Calculated properties

the study of a defect (r2SCAN, against HSE06's band edges) gives interstitial C in Cu2CdGeTe2S2 (C2) a defect formation energy (DFE) with EF at the center of the band gap, under defect-favoring growth conditions of 3.77 eV and an interstitial formation energy at mid-gap (elemental reference) of 3.77 eV. the study of a defect (r2SCAN+rVV10, against HSE06's band edges) predicts that interstitial hydrogen (Hᵢ) in ScNa₃Br₆ (P3̄1c) has a defect formation energy (DFE) with EF at the center of the band gap, under defect-favoring growth conditions of 2.05 eV. the study of a defect (r2SCAN+rVV10, against HSE06's band edges) predicts that Ag on Hg's site in cinnabar-type HgSe (P3221) has a defect formation energy (DFE) with EF at the center of the band gap, under defect-favoring growth conditions of 0.29 eV. the study of a defect (r2SCAN+rVV10, against HSE06's band edges) predicts that interstitial nickel (Niᵢ) in Bi₄GeSe₇ (P3̄m1) has a defect formation energy (DFE) with EF at the center of the band gap, under defect-favoring growth conditions of 0.94 eV and an interstitial formation energy at mid-gap (elemental reference) of 0.38 eV. the study of a defect (r2SCAN, against HSE06's band edges) predicts that arsenic substituting for selenium (As_Se) in Ru₂SeS₃ (P2₁) has a defect formation energy (DFE) with EF at the center of the band gap, under defect-favoring growth conditions of 1.05 eV. the study of a defect (r2SCAN, against HSE06's band edges) gives copper substituting for silicon (Cu_Si) in 3C-SiC a defect formation energy (DFE) with EF at the center of the band gap, under defect-favoring growth conditions of 4.64 eV. the study of a defect (r2SCAN, against HSE06's band edges) gives interstitial silver (Agᵢ) in ZnCd₃Te₄ (I4̄2m) a defect formation energy (DFE) with EF at the center of the band gap, under defect-favoring growth conditions of 0.81 eV and an interstitial formation energy at mid-gap (elemental reference) of 0.81 eV. the study of a defect (r2SCAN, against HSE06's band edges) gives a native nitrogen interstitial (Nᵢ) in o-Zr₃N₄ a defect formation energy (DFE) with EF at the center of the band gap, under defect-favoring growth conditions of 3.55 eV and an interstitial formation energy at mid-gap (elemental reference) of 2.76 eV.